Si diffusion along the Σ11 (113)[1-10] symmetric tilt grain boundary in bcc Mo by GGA-PBEsol (remark: the same calculation in r2SCAN missed its lab check) → energy difference between substitutional Si and the most stable state of Si there 0.00 eV, energy difference between the substitutional Si–vacancy pair on Mo sites and the most stable state of Si there 1.24 eV, energy difference between the Si interstitial or interstitialcy and the most stable state of Si there 0.84 eV
Si migration along the Ti-terminated Rh(111)/TiN(111) coincidence interface, 16:13 heterointerface supercell, azimuthal angle 13.9°, misfit strain of -0.4% and -0.4% accommodated in TiN by RPBE (remark: the same calculation in r2SCAN missed its lab check; an idealized interface) → energy difference between substitutional Si and the most stable state of Si there 0.00 eV, energy difference between the substitutional Si–vacancy pair on Rh sites and the most stable state of Si there 1.19 eV